{"compound": "Si vacancy near the SiO2/Si(111) interface", "system": "7.8 Å into the Si from interface 2, at a site bonded to 4 Si", "method": "TASK", "remark": "one site in one model; a nearby site is lower; a lower state of another sort isn't counted; the same calculation in HSE06 missed its lab check", "transition level above valence band of Si (0/-1) [eV]": 0.67, "transition level above valence band of Si (-1/-2) [eV]": 0.80}